DFT results

| compound | symmetry | system | method | remark | result |
|---|---|---|---|---|---|
| 2H-NbSe2 | - | - | optB86b-vdW | - | net moment 0.00 μB per atom |
| Li2Y2MoO5 | P-1 | - | r2SCAN+U | - | net moment 0.00 μB per atom |
| monoclinic Fe3V3Mo2O18 | P2_1/m | - | r2SCAN+U | - | volume 18.9 Å³ per atom |
| rhombohedral MoO(OH) | R3m | - | r2SCAN+U | - | volume 10.5 Å³ per atom |
| LiInTe2 | P-4m2 | - | GGA-PBE | - | net moment 0.00 μB per atom |
| V3CN | Pnnm | - | r²SCAN | - | density 6.01 g/cm³; energy above competing phases 57 meV/atom; cohesive energy 6.15 eV/atom; states at Fermi level 0.60 per eV per atom |
| Cs3AgSe | Pnma | - | r²SCAN | - | energy of formation -0.65 eV per atom |
| monoclinic Co3Al3Cr2O12 | P2_1 | - | r2SCAN+U | - | energy of formation -2.25 eV per atom |
| trigonal AgScTi2Se6 | P-31m | - | r2SCAN+D4 | - | density 5.36 g/cm³; energy above competing phases 17 meV/atom |
| monoclinic Cs6AsBr2Cl | P2_1/c | - | r2SCAN+rVV10 | - | density 3.54 g/cm³; energy above competing phases 100 meV/atom; cohesive energy 2.58 eV/atom |
| hexagonal Mn4FeSb4 | P-6m2 | - | r²SCAN | the magnetic order is undecided | largest atomic moment 3.95 μB; magnetisation 1.10 T; size of the spin polarisation at Fermi level 0.0 %; lead of parallel spins over the best other order 3 meV per magnetic atom |
| TaCrB3 | Cmcm | no spin | GGA-PBE | - | calculated band gap 0.00 eV |
| cubic MnCoRh2 | Fm-3m | - | r²SCAN | the magnetic order is undecided | largest atomic moment 3.78 μB; magnetisation 0.14 T; size of the spin polarisation at Fermi level 71 %; lead of parallel spins over the best other order -64.7 meV per magnetic atom |
| cubic K2TcBr6 | Fm-3m | - | r²SCAN | - | energy of formation -1.28 eV per atom |
| orthorhombic UNpOsB6 | Pbam | - | r²SCAN | - | energy of formation -0.56 eV per atom |
| trigonal Be2As2O7 | P-31m | - | r2SCAN+rVV10 | - | volume 11.1 Å³ per atom |
| SrZn2Sb2 | P-3m1 | - | r²SCAN | - | density 5.63 g/cm³; cohesive energy 2.57 eV/atom; states at Fermi level 0.01 per eV per atom |
| monoclinic Li4ScOsO6 | C2/m | - | r²SCAN | - | volume 9.2 Å³ per atom |
| monoclinic K2TeCl6 | - | - | HSEsol | - | calculated band gap 3.62 eV |
| trigonal Be2NiFeO4 | P-3m1 | - | r2SCAN+U | - | volume 8.9 Å³ per atom |
| cubic W3Fe3C | Fd-3m | double counting: fixed, kelvin: 600 | PBEsol+DMFT at 600 K with a fixed double counting, paramagnetic | - | paramagnet's gap by DMFT 0.0 eV; mass enhancement by DMFT 1.7; electronic heat capacity coefficient γ by DMFT, per formula unit 31.0 mJ/(mol K²); paramagnet's largest lasting local moment along one axis by DMFT 0.8 μB; largest instantaneous local moment along one axis by DMFT 2.02 μB |
| triclinic NbI2Cl | P-1 | - | r2SCAN+D4 | - | volume 30.7 Å³ per atom |
| orthorhombic Rb7Mn8F23 | Amm2 | - | r2SCAN+U | - | shear modulus 29 GPa; Young's modulus 76 GPa |
| trigonal NaOCN | P3_1 | - | GGA-PBE | - | shear modulus 3 GPa; Young's modulus 10 GPa |